Calculated properties

| Formula | Theory | Remark | Result |
|---|---|---|---|
| exchange reaction GeH₄(g) + SiCl₄(g) → GeH₃Cl(g) + SiHCl₃(g) | ωB97X-D3(BJ) | - | entropy of reaction at 298 K and 1 bar 29.4 J/(mol K); ZPE correction to ΔH_rxn 4.7 kJ mol⁻¹ |
| exchange reaction WH(O)₂Cl(g) + BH₃(g) → WH₂(O)₂(g) + BH₂Cl(g) | ωB97X-D3(BJ) | - | entropy of reaction at 298 K and 1 bar 6.9 J/(mol K); ZPE correction to ΔH_rxn 1.4 kJ mol⁻¹ |
| protolytic elimination of CH₃OH from Hf(CH₃O)₃(NH₂) + NH₃ to form Hf(CH₃O)₂(NH₂)₂ in the gas phase | ωB97X-D3(BJ) | - | entropy of reaction at 298 K and 1 bar 10.0 J/(mol K); ZPE correction to ΔH_rxn 1.1 kJ mol⁻¹ |
| the gas-phase ligand exchange InF3 + SiH(CH3)3 → InHF2 + SiF(CH3)3 | ωB97X-D3(BJ) | - | entropy of reaction at 298 K and 1 bar 3.9 J/(mol K); ZPE correction to ΔH_rxn -3.2 kJ mol⁻¹ |
| the gas-phase protolysis Ta(CH3)3Cl2 + CH3OH → Ta(CH3O)(CH3)2Cl2 + CH4 | ωB97X-D3(BJ) | - | entropy of reaction at 298 K and 1 bar -15.7 J/(mol K); ZPE correction to ΔH_rxn 2.1 kJ mol⁻¹ |
| the gas-phase oxidative addition NbHCp2 + H2 → NbH3Cp2 | ωB97X-D3(BJ) | - | entropy of reaction at 298 K and 1 bar -144.1 J/(mol K); ZPE correction to ΔH_rxn 21.7 kJ mol⁻¹ |
| the gas-phase protolysis Rh(OH)2Cl + H2O → Rh(OH)3 + HCl | ωB97X-D3(BJ) | - | entropy of reaction at 298 K and 1 bar -22.7 J/(mol K); ZPE correction to ΔH_rxn -4.1 kJ mol⁻¹ |
| gas-phase reaction HfBr(OMe)3 → Hf(OMe)3 + Br | PBE0-D3(BJ) | not checked against measurements | reaction entropy at 298 K and 1 bar 152 J/(mol K) |
| gas-phase metathesis reaction between Ta(N(CH₃)₂)5 and SiH₂Cl₂ yielding Ta(N(CH₃)₂)4Cl plus SiH₂ClN(CH₃)₂ | ωB97X-D3(BJ) | - | entropy of reaction at 298 K and 1 bar 44.3 J/(mol K); ZPE correction to ΔH_rxn -0.4 kJ mol⁻¹ |
| gas-phase oxidative addition of SiHCl₃ to PtCl₂(CO)₂ to form PtH(SiCl₃)Cl₂(CO)₂ | ωB97X-D3(BJ) | - | entropy of reaction at 298 K and 1 bar -164.2 J/(mol K); ZPE correction to ΔH_rxn 2.8 kJ mol⁻¹ |
| gas-phase addition Mo((CH3)3CN)2(N(CH3)2)2 + BH3 → MoH(BH2NC(CH3)3)((CH3)3CN)(N(CH3)2)2 | ωB97X-D3(BJ) | a species has a lower, rearranged form | entropy of reaction at 298 K and 1 bar -180.0 J/(mol K); ZPE correction to ΔH_rxn 17.5 kJ mol⁻¹ |
| protolytic elimination of HCl from VOCl₃ + H₂O₂ to form VO(OOH)Cl₂ in the gas phase | ωB97X-D3(BJ) | - | entropy of reaction at 298 K and 1 bar -10.7 J/(mol K); ZPE correction to ΔH_rxn -9.1 kJ mol⁻¹ |